Compound	Space group	System	Theory	Remark	Result
AgIn3As2Se2	P-4m2	neutral Vac_As, 32-atom cell, from the pure elements	optB86b-vdW	doubtful: it includes the strain energy of another functional's geometry	formation energy 2.15 eV
mcbirneyite (Cu3V2O8)	-	-	HSE06	-	maximum spin magnetic moment on a single atom 0.761 μ_B
Hf-Zr-In compound HfZr5In6	Immm	-	HSE06	-	DOS within ~0.4 eV of EF 0.496 states/eV per atom
In7P6As	P1	neutral In vacancy (site 1 of 7), 28-atom cell	PBEsol+D3(BJ)	doubtful	net spin magnetization integrated over the cell 0.263 μ_B; maximum spin magnetic moment on a single atom 0.067 μ_B
CrGe2	Pnma	-	LDA	doubtful: it includes the strain energy of another functional's geometry	formation energy per atom -0.01 eV/atom
ZrMo2ReS8	Pmm2	Bi substituting for Mo (site 2 of 2), 1 in 4	LDA	-	DOS within ~0.4 eV of EF 0.422 states/eV per atom
Ti-Rh compound Ti2Rh	I4/mmm	Si_Ti, 1 in 18	r²SCAN	-	substitution energy -0.42 eV
Zr-Al-In compound Zr8Al3In	Imm2	-	MACE-MPA-0 (machine-learned potential)	-	formation energy per atom -0.33 eV/atom
manganese aluminum silicide (MnAl6Si2)	P-62m	(10-10) facet, 17.7 Å film	r²SCAN	-	surface energy σ 0.93 J/m2
Y-In-Al compound Y5InAl2	Fmmm	-	r²SCAN	-	DOS within ~0.4 eV of EF 0.912 states/eV per atom
Cu2MoSe4	P-42m	-	rev-vdW-DF2	-	volume per atom 23.6 Å^3/atom
cesium rubidium tin bromide (CsRbSn4Br10)	I422	-	N12-SX	doubtful: it includes the strain energy of another functional's geometry	ΔH_mix relative to RbSn2Br5 (I4/mcm) and CsSn2Br5 (I4/mcm) 1.069 meV atom⁻¹
hexagonal ZnIn2S4	P-3m1	Hg_In (6-fold site), 1 in 12	vdW-DF2	doubtful: the moment doesn't fit the electron count, so bands are partly filled on this k-mesh	net spin magnetization integrated over the cell 0.557 μ_B; maximum spin magnetic moment on a single atom 0.065 μ_B
Sc5Sb2As2S	Imm2	-	MACE-MPA-0 (machine-learned potential)	-	shear sound speed (polycrystalline) 3.094 km s⁻¹; θD^el 363.6 K
strontium aluminum hafnium oxide (Sr3Al2Hf3O12)	R3	neutral Vac_Al (site 1 of 2), 40-atom cell	r²SCAN	-	net spin magnetization integrated over the cell 3 μ_B; maximum spin magnetic moment on a single atom 0.695 μ_B
Ca2Rh	I4/mcm	(101) surface, 9.2 Å film	PBEsol	-	DOS within ~0.2 eV of EF 0.669 states/eV per atom
potassium strontium antimonide (KSrSb)	P63/mmc	(10-10) facet, 20.0 Å film	LDA	-	theoretical band-gap energy 0.00 eV
CaPb4S5	I4/m	neutral Pb vacancy, 30-atom cell	r²SCAN	-	theoretical largest energy gap near the Fermi level 1.603 eV; theoretical energy of the lowest unoccupied state relative to the highest occupied state 0.000 eV
Cd5STe2Se2	Cm	-	r²SCAN	-	DOS within ~0.4 eV of EF 0.179 states/eV per atom
Mg-Rh-In compound Mg5Rh4In	P4/mmm	neutral Vac_Mg (site 1 of 3), 40-atom cell, from the pure elements	r²SCAN	-	formation energy 3.60 eV
magnesium cadmium telluride (MgCdTe2)	C2/m	neutral Vac_Te (next to 4 Cd and 2 Mg), 48-atom cell, from the pure elements	r²SCAN+SOC	doubtful: it includes the strain energy of another functional's geometry	formation energy 1.29 eV
TaRe3S4Te4	R3m	-	r²SCAN	-	lattice parameter a 7.097 Å; unit cell dimension c 18.44 Å
orthorhombic LaYO3 (100)	-	9.1 Å film	HISS	-	theoretical smallest direct gap 4.937 eV
indium gallium aluminum arsenide (InGa2AlAs4)	Pmm2	neutral As_In, 32-atom cell, from the pure elements	r²SCAN	-	formation energy 2.08 eV